{"formula": "a-InGaZnO4 at a low density of 5.24 g/cm³", "case": "Ga atom (neighbours O at 1.81, 1.84 and 1.87 Å; H at 1.62 Å; nearest metal Zn at 3.13 Å; 1.6 Å from the defect) at an O vacancy holding one H (charge +1; as H on metal; the missing O was bonded to 1 In, 1 Ga and 1 Zn; nearest metals Ga at 1.6 Å, Zn at 2.1 Å, In at 2.5 Å, Zn at 3.0 Å and In at 3.6 Å)", "xc": "HSE06 ΔSCF on r2SCAN geometries", "remark": "not checked against measurements; a learned potential made the glass; without the cell's charged background, about 0.2 eV higher per unit of positive charge", "core-level Ga 2p binding-energy shift (relative to its element's mean in the defect-free film) [eV]": 0.35}